Calculated properties

Crystal; Space group; Case; Method; Remark; Result
bare monoclinic HfO2(001); -; "F atom (bonded to C; F-C 1.32 Å; one of 2 alike) of intact adsorbed hexafluoroacetylacetone (enol), coverage 0.95 per nm²"; PBEsol ΔSCF on r2SCAN+rVV10 geometries; "its lab check passed, but had no case like this; the surface is metastable, as it has a lower form; at best metastable, as a reacted form is lower; a bond of the surface opens"; F 1s binding energy (referenced to the vacuum level of the adsorbate-free surface, calibrated to one measured line) 694.21 eV
Cl_1 on Al(100); -; -; transition-state theory on RPBE with r2SCAN+rVV10's prefactor; "the same calculation in r2SCAN+rVV10 missed its lab check on barriers; only a scale, as the barrier is under 3 kT"; "k_hop per path along the easiest direction (T = 25 °C) 8.3e+11 s⁻¹; k_hop per path along the easiest direction (T = 100 °C) 1.1e+12 s⁻¹; k_hop per path along the easiest direction (T = 250 °C) 1.4e+12 s⁻¹; k_hop per path along the easiest direction (T = 400 °C) 1.6e+12 s⁻¹"
Si(100)-(2×1), with one Cl on each dimer atom; -; etch step (*Si)2(*SiCl)Si• + PF5(g) → (*Si)2(*SiCl)SiF + PF4(g) (the dangling bond taking F from PF5), 1.18 nm² cell; HSE06-D3(BJ)//r2SCAN+rVV10 with a ωB97M-V cluster correction; not checked against measurements; "reactant adsorption energy (negative if bound) -0.23 eV; energy of reaction for infinitely separated reactants and products -0.15 eV; energy of reaction from infinitely separated reactants to surface-bound products prior to desorption -0.41 eV; energy required to desorb the volatile reaction product 0.26 eV"
(101) surface of α-cristobalite SiO2 with 4.9 Q³ silanols per nm²; -; "reaction O-AlMeCl* + NH2 → O-AlCl(CH2)* + NH3 (hydrogen abstraction by a radical; following O-H* + AlMe2Cl → O-AlMeCl* + CH4; the grafted Al is bonded to one O and one OH of the surface), simulation box cross-sectional area: 1.63 nm2"; RPBE//r2SCAN+rVV10; "not checked against measurements; no other adsorption site was searched"; reactant adsorption energy (negative if bound) 0.00 eV
TaN(111)/t-Hf0.5Zr0.5O2(100)/TaN(111) capacitor (P42/nmc film, Ta-terminated electrodes) under short-circuit boundary conditions; -; 8 cation planes thick, ordered alloy, clamped to the polar phase's lattice, pseudocubic indices, fourfold axis in the plane along the polar phase's long axis, rock-salt TaN strained to fit the film, abrupt single-domain model; LDA on r2SCAN+rVV10 geometries; "the same calculation in HSE06 missed its lab check; some inner layers became distorted; an electrode reconstructed; rough, as the potential in the film isn't linear"; "Schottky barrier for electrons, averaged over the two electrodes 0.36 eV; p-type SBH (average of both contacts) 3.71 eV"
Ru(0001), with a quarter layer of O in hcp hollows (2×2); -; "O atom (bonded to H and P; donating an H bond to O; one of 2 alike) of intact adsorbed BuPO3H2, coverage 0.57 per nm²"; RPBE ΔSCF on r2SCAN+rVV10 geometries; not checked against measurements; core-level O 1s binding-energy shift (relative to O bonded to H and P in gaseous BuPO3H2, after adding the adsorbate-free surface's work function) -1.57 eV
amorphous indium gallium zinc oxide with an atomic ratio of In:Ga:Zn = 5:1:6; -; "O atom (bonded to 2 In and 2 Zn; 3.96 Å from the defect) at two interstitial H from a split H2 (charge 0; as one H on metal and a hydroxyl; the metals nearest to either H are Zn at 1.7 Å, Zn at 1.8 Å, In at 2.7 Å, Zn at 2.7 Å and Zn at 2.7 Å)"; HSE06 on r2SCAN geometries; "such values missed their lab check; a learned potential made the glass"; C_Q (e²qQ/h) of ¹⁷O 3.42 MHz
diamond-cubic Ge; Fd-3m; interstitial Cr, at the measured lattice, charge +1, spin 5/2, about Td symmetry, nucleus: Ge with 4 Ge at 2.43 to 2.51 Å and 1 Cr at 2.58 Å, 2.58 Å from the atom with the most spin, mean of 4 alike; HSE06 hybrid DFT; the isotropic part lacks core polarization; "⁷³Ge principal hyperfine coupling constant of smallest magnitude 2.84 MHz; intermediate-magnitude principal value of the ⁷³Ge hyperfine tensor 2.84 MHz; principal ⁷³Ge HFCC of greatest magnitude 3.79 MHz"